Computed values

## HfWC2 [P4/mmm]
PBE+SOC results
computed band gap: 0.00 eV

## Fe4STe3 [Amm2]
PBE+D3(BJ) results
computed band gap: 0.00 eV